Computed values

According to DFT-PBEsol, VZn₅Ag₂ (#139) has an elastic constant C13 of 92.89 GPa, an elastic constant C33 of 153.1 GPa, an elastic constant C44 of 67.01 GPa, a largest local spin magnetic moment μ_spin of 0.655 μ_B, a Poisson's ratio (Voigt–Reuss–Hill average) of 0.322 and a polycrystalline longitudinal sound velocity of 4.610 km/s.
According to optB88-vdW, CrMo₃ (#225) (pressurized to 5 GPa) has a mean atomic volume of 15 Å³ per atom.
According to TASK, Ag₃AuO₆ (#1) has a calculated bandgap of 0.8 eV.
According to hybrid DFT (HSE06), ScTiP₂ (#166) has a calculated bandgap of 0.0 eV.
At the DFT-PBEsol level, NaRhSe2 (R-3m) (remark: without LO-TO splitting) shows a highest Γ-point phonon frequency of 240 cm-1.
At the DFT (r2SCAN) level, CuCoNiSn2 (P3m1) shows a mean atomic volume of 16 Å³ per atom.
At the DFT-PBEsol level, Ga₂GeTe (#43) (atomic ordering with I4̄ symmetry) shows a mean atomic volume of 26 Å³ per atom.
At the DFT (LDA) level, MgC₂ (#136) shows a mean atomic volume of 12 Å³ per atom.
At the DFT (r2SCAN) level, Sr₂PdLiAs₂ (#187) (ε_[010] = -0.5%, uniaxial) shows a unit-cell parameter c of 8.651 Å, a mass density of 5.151 g/cm3, a mean distance to the closest neighbouring atom of 2.765 Å, a shortest As–neighbor distance in the first coordination shell of 2.505 Å, a largest As–ligand distance in the first coordination shell of 2.513 Å and an average transverse strain of 0.135 %.
According to DFT-PBEsol, NaInAsH (#186) has a mass density of 4.268 g/cm3, a mean distance to the closest neighbouring atom of 2.197 Å, an a of 4.209 Å, a unit-cell parameter c of 10.84 Å and an average In-site bond length (first coordination sphere) of 1.818 Å.
According to r2SCAN+D3(BJ), GeH₃Cl (#36) (remark: doubtful) has a hole eff. mass (directional harmonic avg.) of 1.380 m_e.
According to PET-OMat-S+D3(BJ) (machine-learned potential), Rb₃K₂LiP₂ (#166) has an elastic constant C11 of 31.61 GPa, an elastic constant C12 of 15.40 GPa, an elastic constant C13 of 2.89 GPa, an elastic constant C33 of 32.08 GPa and an elastic constant C44 of 2.93 GPa.
According to PET-OMAD-S (machine-learned potential), Cs₂TlAlCl₆ (#123) has a heat of formation of -1.5 eV per atom.
At the DFT (r2SCAN) level, Zr3Sc3Rh4In6 (Amm2) (at 4 GPa) shows a largest Sc–ligand distance in the first coordination shell of 3.280 Å and a volume strain ε_V of -3.273 %.
At the DFT-PBEsol level, HgZnSTe (#160) shows a lowest optical-branch frequency at the BZ center (negative for an imaginary mode) of 33.19 cm-1.
At the DFT (r2SCAN) level, AgGa₂S₃Br (#8) shows a mean atomic volume of 24 Å³ per atom.